1. iPrOH adsorbed on hydroxylated bixbyite In2O3(111), with 3.4 bridging OH per nm², coverage 0.56 per nm², intact: r2SCAN+rVV10 shortest bond from adsorbate O to surface In 2.28 Å, shortest hydrogen bond (O-H···O, from the adsorbate's H to the acceptor) 1.55 Å, largest change in O-H bond length on adsorption 0.055 Å, largest change in C-O bond length on adsorption 0.010 Å